First-principles data

According to r²SCAN, Ti₆ON₂ (P4₂/mnm) has a volume of 12.2 Å³ per atom.